First-principles data

Task: estimate the PET-OMat-S (machine-learned potential) result for BaVMnP₂ in I4̄m2.
Answer: volume 20.1 Å³ per atom

Task: estimate the mBEEF result for Au2ZnSnS4 in P-42c (remark: doubtful: it includes the strain energy of another functional's geometry).
Answer: energy of formation -0.25 eV per atom

Task: estimate the r2SCAN meta-GGA result for MnPtCo3Ni3 in Amm2 (on the lattice of MnFeCo3Ni3).
Answer: density of states within about 0.2 eV of the Fermi level 0.734 states/eV per atom, spin polarisation near the Fermi level -55.80 % and largest spin moment on one atom 3.384 μB

Task: estimate the GAM result for ZrZnPbAl in Pmmm.
Answer: volume 19.9 Å³ per atom

Q: What does TPSS give for Ti₂NbB₄ in Immm (remark: doubtful: it includes the strain energy of another functional's geometry)?
A: The energy of formation is -0.95 eV per atom.

Task: estimate the HSE06 hybrid DFT result for Sr3Ir in P6322.
Answer: energy of formation -0.14 eV per atom

Q: What does HSE06 hybrid DFT give for CaInSi in P6₃/mmc (at 2 GPa)?
A: The density of states within about 0.2 eV of the Fermi level is 0.299 states/eV per atom.

Q: What does DFT (PBEsol) give for Co5Ag3 in Pmm2?
A: The energy of formation is 0.39 eV per atom.